First-principles data

| compound | symmetry | case | method | result | measured |
|---|---|---|---|---|---|
| Li8Fe4O11 | P1 | - | DFT (r2SCAN) | density 3.62 g/cm³; energy above competing phases 31 meV/atom; cohesive energy 4.61 eV/atom | - |
| 10H-silicon carbide | No. 156 | - | DFT (r2SCAN) | density 3.22 g/cm³; energy above competing phases -299 meV/atom; cohesive energy 6.44 eV/atom | SiC (4-layer polytype, P63mc): density 3.2 g/cm³ (ceramic, sintered, mixed 4H/6H, powder with 1.69 wt% O); SiC (phase not stated): cohesive energy 1185 kJ/mol |
| Au2BaS2 | No. 141 | - | DFT (r2SCAN) | density 7.30 g/cm³; energy above competing phases -59 meV/atom; cohesive energy 4.06 eV/atom | - |
| Au | Fm-3m | - | DFT (r2SCAN) | density 18.64 g/cm³; energy above competing phases 4 meV/atom; cohesive energy 3.39 eV/atom; states at Fermi level 0.27 per eV per atom | density 19.3 g/cm³ (native gold), cohesive energy 3.8 eV per atom (heat of sublimation) |
| Fe2MgY6 | No. 71 | - | DFT (r2SCAN) | density 4.60 g/cm³; energy above competing phases 58 meV/atom; cohesive energy 3.95 eV/atom; states at Fermi level 0.98 per eV per atom | - |
| Pt7Tm | No. 225 | - | DFT (r2SCAN) | density 19.92 g/cm³; energy above competing phases 19 meV/atom; states at Fermi level 1.09 per eV per atom | - |
| NiGa3N20O56 | No. 1 | - | r²SCAN+rVV10 | density 2.47 g/cm³; energy above competing phases 10 meV/atom; cohesive energy 3.79 eV/atom | - |
| In16As15N | No. 217 | - | r²SCAN+rVV10 | density 5.69 g/cm³; energy above competing phases 28 meV/atom; cohesive energy 3.23 eV/atom | - |
| Al8Cu4Pr | No. 139 | - | DFT (r2SCAN) | density 5.09 g/cm³; energy above competing phases 1 meV/atom; states at Fermi level 0.24 per eV per atom | - |
| CuAg2AsTe4 | No. 82 | - | r²SCAN+rVV10 | density 6.15 g/cm³; energy above competing phases 52 meV/atom; cohesive energy 2.92 eV/atom; states at Fermi level 0.18 per eV per atom | - |
| MgScAlO4 | P21/m | - | DFT (r2SCAN) | density 3.52 g/cm³; energy above competing phases 31 meV/atom; cohesive energy 6.35 eV/atom | - |
| purpurite (manganese(III) phosphate) | - | - | r²SCAN+U | density 3.60 g/cm³; energy above competing phases 16 meV/atom | density 3.4 g/cm³ (purpurite) |
| AlMgY | No. 189 | - | DFT (r2SCAN) | density 3.28 g/cm³; energy above competing phases -19 meV/atom; cohesive energy 3.51 eV/atom; states at Fermi level 0.16 per eV per atom | - |
| Ga3RuLa | No. 221 | - | r²SCAN+rVV10 | density 7.94 g/cm³; energy above competing phases 66 meV/atom; cohesive energy 4.58 eV/atom; states at Fermi level 0.48 per eV per atom | - |
| Rb4OI2 | No. 139 | - | r²SCAN+rVV10 | density 3.73 g/cm³; energy above competing phases -5 meV/atom; cohesive energy 2.79 eV/atom | - |
| SnAgLu | No. 189 | - | DFT (r2SCAN) | density 9.87 g/cm³; energy above competing phases 15 meV/atom; cohesive energy 4.02 eV/atom; states at Fermi level 0.13 per eV per atom | - |
| Bi24RuSb7S48 | P1 | - | r²SCAN+rVV10 | density 5.98 g/cm³; energy above competing phases 62 meV/atom; cohesive energy 3.31 eV/atom | - |
| BaGe | Cmcm | - | DFT (r2SCAN) | density 5.27 g/cm³; energy above competing phases -30 meV/atom; cohesive energy 3.67 eV/atom; states at Fermi level 0.22 per eV per atom | - |
| Ta9Nb18SiB36 | Imm2 | no spin | DFT (r2SCAN) | density 9.17 g/cm³; cohesive energy 7.18 eV/atom; states at Fermi level 0.299 per eV per atom | - |
| KLaTiO4 | P4/nmm | - | DFT (r2SCAN) | density 4.85 g/cm³; energy above competing phases -23 meV/atom; cohesive energy 6.23 eV/atom | - |
| zinc triflate | No. 148 | - | r²SCAN+rVV10 | density 2.88 g/cm³; energy above competing phases 127 meV/atom; cohesive energy 4.29 eV/atom | - |
| SnGa2CdAs4 | No. 121 | - | r²SCAN+rVV10 | density 5.54 g/cm³; energy above competing phases 24 meV/atom; cohesive energy 3.17 eV/atom | - |
| Ra2Sb2O7 | P-1 | - | DFT (r2SCAN) | density 6.42 g/cm³; energy above competing phases 162 meV/atom; cohesive energy 4.58 eV/atom | - |
| lanthanum fluoride selenide | No. 194 | - | DFT (r2SCAN) | density 6.18 g/cm³; energy above competing phases -19 meV/atom; cohesive energy 5.79 eV/atom | - |
| Ge3As2Te6 | No. 166 | spin-restricted | r²SCAN+rVV10 | density 6.24 g/cm³; cohesive energy 3.05 eV/atom; states at Fermi level 0.048 per eV per atom | Ge3As2Te6 (trigonal, R-3m): density 6.29 g/cm³ (X-ray density) |
| zirconium diselenide | No. 164 | - | vdW-DF-cx | density 5.61 g/cm³; energy above competing phases -74 meV/atom | density 5.48 g/cm³ (hexagonal) |
| Ag4HgGa3S8O32 | No. 12 | - | r²SCANh | density 4.38 g/cm³; energy above competing phases 25 meV/atom | - |
| TiMnMgS4 | No. 74 | - | DFT (r2SCAN) | density 3.03 g/cm³; energy above competing phases 67 meV/atom; cohesive energy 4.44 eV/atom; states at Fermi level 0.21 per eV per atom | - |
| wurtzite-kesterite copper zinc silicon sulfide | - | - | DFT (r2SCAN) | density 4.04 g/cm³; energy above competing phases -17 meV/atom; cohesive energy 3.89 eV/atom | Cu2ZnSiS4 (wurtz-stannite, Pmn21): density 3.968 g/cm³ (300 K, X-ray) |
| HgAg2SiSe3S | No. 8 | - | r²SCAN+rVV10 | density 6.11 g/cm³; energy above competing phases 42 meV/atom; cohesive energy 3.20 eV/atom | - |
| silver selenide | No. 19 | spin-restricted | r²SCAN+rVV10 | density 8.30 g/cm³; cohesive energy 3.12 eV/atom; states at Fermi level 0.018 per eV per atom | Ag2Se (P212121): cohesive energy 2.91 eV per atom (heats of formation); Ag2Se (α, orthorhombic, P212121): density 8.24 g/cm³ (X-ray) |
| HgAg2GeS4 | No. 7 | - | DFT (r2SCAN) | density 5.53 g/cm³; energy above competing phases -9 meV/atom; cohesive energy 3.04 eV/atom | HgAg2GeS4 (orthorhombic): density 5.629 g/cm³ (X-ray density) |